Q: What does PBEsol+D3(BJ) give for the ZnCd3S3Te (11-20) surface (#160) (12.4 Å film)?
A: The electron affinity is 4.7 eV.